Calculated properties

| compound | symmetry | functional | volume per atom [Å³ per atom] |
|---|---|---|---|
| Ta₂MoN₃ | P6̄ | PBEsol | 11.0 |